When the band of the N-C stretch of CH3 bonded to N (mixed with the C-C stretch of CH3 bonded to C; the lower in wavenumber of 2 such; one mode per cell) at the reacting site before the step (O)2Hf(NEtMe)2* + H2O → (O)2Hf(NEtMe)(OH)* + HNEtMe (earlier: Hf(NEtMe)4 binds at O-H and loses NEtMe as HNEtMe, then the grafted group loses NEtMe as HNEtMe to another O-H) on amorphous SiO2 with a surface OH density of 4.1 nm⁻² (1.5 nm² per periodic cell) is calculated with GGA-PBEsol (remark: one small patch, and a learned potential made the glass), the average length of the stretching bonds is 1.449 Å.
We ran r2SCAN+rVV10 on the band of the symmetric Si-C stretch of CH3 bonded to Si (one mode per cell) at the reacting site after the step N-H* + SiMe3(NMe2) → N-SiMe3* + HNMe2 on aminated monoclinic HfO2(001) covered with bridging NH2 (3.8 per nm²) and bridging OH (3.8 per nm²) (1.1 nm² per periodic cell) (remark: the product may have lower forms) and found that its average length of the stretching bonds is 1.871 Å and its longitudinal Cartesian force constant between the bonded atoms is 14.5 eV/Å².
We ran r2SCAN+rVV10 on the band of the O-H stretch of weakly hydrogen-bonded OH bonded to two Al (2 modes per cell) at the reacting site before the step O-H* + (O)2MoF4* → (O)3MoF3* + HF (earlier: MoF6 binds at O-H and loses F as HF, then the grafted group loses F as HF to another O-H) on hydroxyl-terminated α-Al2O3(0001) (15.3 μ-OH/nm²) (1.4 nm² per periodic cell) and found that its average length of the stretching bonds is 0.962 Å, its longitudinal Cartesian force constant between the bonded atoms is 49.2 eV/Å² and its H-bond contact distance between H and F is 2.24 Å.